Computed values

According to HSE06, the (010) surface of IrCoNiAl3 (Amm2) (8.2 Å film) (remark: doubtful) has a density of states within about 0.2 eV of the Fermi energy of 0.226 states/eV per atom and a spin polarization around the Fermi energy of 14.07 %. At the mTASK level, the (110) surface of Ca3Mg2Al (P4/mmm) (5.4 Å film) shows a work function φ of 2.2 eV. At the PBEsol level, a neutral selenium-on-arsenic antisite defect (SeAs) in a sheet of MnAsSe4 (36-atom cell) shows a density of states within about 0.4 eV of the Fermi energy of 0.341 states/eV per atom, a spin polarization around the Fermi energy of 2.20 %, a total magnetic moment per cell of 14.01 Bohr magnetons and a largest local magnetic moment (spin contribution) of 2.595 Bohr magnetons. At the HSE06 level, a neutral vacant indium site (VIn) (site 1 of 2) in Zr4AuIn3 (P4/mmm) (32-atom cell, from the pure elements) (remark: doubtful: it includes the strain energy of another functional's geometry) shows an E_form of 2.8 eV.